DFT (PBE) run on SrB2Se4 (Cccm) finished: E_f = -0.69 eV/atom
r2SCAN+rVV10 run on MgAgAs-type SnAuSc finished: ρ = 8.97 g/cm^3, decomposition energy (negative if stable) = -158 meV atom⁻¹, atomisation energy per atom = 4.69 eV/atom